DFT results

[r²SCAN] Pd2Si in Fm-3m: formation energy = -0.62 eV atom⁻¹ [lab value: Pd2Si (P-62m): formation enthalpy -240.2 kJ/mol]